With r2SCAN, we obtain for an O atom (bonded to 3 Ga; 2.90 Å from the defect) at interstitial H (charge -1; as H on metal; nearest metals Zn at 1.7 Å, Zn at 1.9 Å, In at 2.2 Å, Ga at 2.7 Å and Ga at 3.1 Å) in a-InGaZnO4 model prepared by cooling at 3 K/ps (remark: such values missed their lab check; a learned potential made the glass; usually not the lowest form at this charge; includes a lasting rearrangement of the glass) an oxygen-17 quadrupolar coupling C_Q of 5.62 MHz and a quadrupolar asymmetry parameter ηQ of 0.49.